rev-vdW-DF2//r2SCAN+rVV10 predicts that the reaction O-H* + HfCl4 → O-HfCl3* + HCl at a full inhibitor layer of 2,2,6,6-tetramethyl-3,5-heptanedione (enol) (bound by Hthd + OH* → C11H19O2* + H2O; 1.4 per nm²) on amorphous SiO2 with 4.1 OH per nm² (1.45 nm² cell) (remark: not checked against measurements; a higher saddle may lie on the way; an unconfirmed saddle; one patch of a glass that a learned potential made; the reference layer relaxed to a lower form; the slab has a lower form) has a transition-state energy relative to the separated reactants of -0.18 eV, an activation barrier from the adsorbed state of 0.64 eV and an increase in TS energy caused by the inhibitor, relative to the uninhibited surface, each at its best site of 0.28 eV.